Calculated properties

According to SevenNet-l3i5 (machine-learned potential), Fe2P-type Pd₂Ge (+1.8% shear, axes [0001] and [11-20]) has a lowest ω_opt(Γ) (< 0 if imaginary) of 37.01 1/cm. According to r²SCAN+rVV10, trigonal WTaS₃Se (space group P3m1, no. 156) has a lowest ω_opt(Γ) (< 0 if imaginary) of 24.82 1/cm. According to PET-OMat-S (machine-learned potential), orthorhombic TaVB₄ (space group Immm, no. 71) has a lowest ω_opt(Γ) (< 0 if imaginary) of -42.58 1/cm. At the DFT (PBEsol) level, CaPd2PGe (space group I4mm) shows a lowest ω_opt(Γ) (< 0 if imaginary) of 87.13 1/cm, a basal-plane resistivity due to electron-phonon scattering at 300 K of 42.23 μΩ cm, a phonon-induced electrical resistivity in the c direction at 300 K of 18.83 μΩ cm, a λe-ph of 0.545 and an electron mean free path (EMFP) at 300 K of 4.886 nm. According to SOGGA11, K4Be4AsP3 (space group Imm2) has a lowest ω_opt(Γ) (< 0 if imaginary) of 67.14 1/cm. According to r²SCAN+D3(BJ)-ATM, cubic Sr₂AlAsO₆ (space group Fm-3m, no. 225) has a lowest ω_opt(Γ) (< 0 if imaginary) of 133.1 1/cm, a ⟨ε∞⟩ of 3.791, a directionally averaged long-wavelength refractive index of 1.947 and a birefringence (ne − no) of 0.000. According to hybrid DFT (HSE06), orthorhombic TaIr₂B₄ (space group Immm, no. 71) has a lowest ω_opt(Γ) (< 0 if imaginary) of 59.39 1/cm. At the PET-OMAD-S (machine-learned potential) level, tetragonal V₈Pd (space group I4/mmm, no. 139) (under an applied pressure of 3 GPa) shows a lowest ω_opt(Γ) (< 0 if imaginary) of 129.9 1/cm. According to HISS, Sc2SeS (space group R-3m) has a lowest ω_opt(Γ) (< 0 if imaginary) of 166.7 1/cm. At the DFT (PBEsol) level, rhombohedral BaSiF₆ (space group R-3m, no. 166) shows a lowest ω_opt(Γ) (< 0 if imaginary) of 21.88 1/cm, a ⟨ε∞⟩ of 2.282, a directionally averaged long-wavelength refractive index of 1.511 and a birefringence (ne − no) of 0.030. According to DFT (r2SCAN), orthorhombic NaTlSeTe (space group I2₁2₁2₁, no. 24) has a lowest ω_opt(Γ) (< 0 if imaginary) of 32.08 1/cm. At the DFT (PBEsol) level, rhombohedral Sc₂GeSb (space group R-3m, no. 166) (lattice parameters set to Sc₂SnSb values) shows a lowest ω_opt(Γ) (< 0 if imaginary) of 101.8 1/cm. At the PBEsol+U+D3(BJ)-ATM level, tetragonal VPO₅ (space group P4/nmm, no. 129) shows a lowest ω_opt(Γ) (< 0 if imaginary) of -27.39 1/cm. At the rVV10 level, trigonal ZrMoSe₃Te (space group P3m1, no. 156) shows a lowest ω_opt(Γ) (< 0 if imaginary) of 17.95 1/cm. At the DFT (PBEsol) level, tetragonal MgYScNi₂ (space group I-4m2, no. 119) (lattice parameters set to MgYScPt₂ values) shows a lowest ω_opt(Γ) (< 0 if imaginary) of 68.62 1/cm. According to DFT (r2SCAN), CuGeF6 (space group P-1) (-1.5% biaxial strain in the (001) plane, other dimensions held) has a lowest ω_opt(Γ) (< 0 if imaginary) of 130.1 1/cm. At the DFT (PBEsol) level, hexagonal ordered Rb₀.₅K₀.₅ScS₂ (space group P-6m2, no. 187) shows a lowest ω_opt(Γ) (< 0 if imaginary) of 60.19 1/cm, a ⟨ε∞⟩ of 5.857, a directionally averaged long-wavelength refractive index of 2.420 and a birefringence (ne − no) of -0.379. According to hybrid DFT (HSE06), tetragonal TaVSi₂Sb₂ (space group P4mm, no. 99) has a lowest ω_opt(Γ) (< 0 if imaginary) of 116.4 1/cm. According to PBEsol+D3(BJ)-ATM, hexagonal CaCdAsH (space group P6₃mc, no. 186) has a lowest ω_opt(Γ) (< 0 if imaginary) of 64.04 1/cm, a ⟨ε∞⟩ of 9.684 and a directionally averaged long-wavelength refractive index of 3.112. At the DFT (PBEsol) level, trigonal AlPbO₃ (space group P-31m, no. 162) shows a lowest ω_opt(Γ) (< 0 if imaginary) of 73.62 1/cm. At the hybrid DFT (HSE06) level, hexagonal YZrB₄ (space group P6/mmm, no. 191) shows a lowest ω_opt(Γ) (< 0 if imaginary) of 198.8 1/cm. According to hybrid DFT (HSE06), trigonal CsKNaP (space group P-3m1, no. 164) has a lowest ω_opt(Γ) (< 0 if imaginary) of 30.28 1/cm. At the SevenNet-l3i5 (machine-learned potential) level, cubic Sc₃ZnO (space group Pm-3m, no. 221) shows a lowest ω_opt(Γ) (< 0 if imaginary) of -36.25 1/cm. According to GFN1-xTB (tight binding), InAl3P3As (space group P3m1) has a lowest ω_opt(Γ) (< 0 if imaginary) of 40.82 1/cm.